the Al adatom on Al-terminated Cmmm Al2Ti(001) (most stable ideal termination, axes chosen so that a < b) was studied in r2SCAN (remark: not checked against measurements; this ideal face wouldn't be stable in equilibrium), where its effective formation energy with chemical potentials set by the stoichiometric bulk crystal at 300 °C equals -0.05 eV.
the Al adatom on Al-terminated D023 Al3Zr(112) (bulk-truncated surface, most stable termination) was studied in r2SCAN (remark: not checked against measurements; may include the magnetism of the slab's underside), where its effective formation energy with chemical potentials set by the stoichiometric bulk crystal at 300 °C equals 0.40 eV.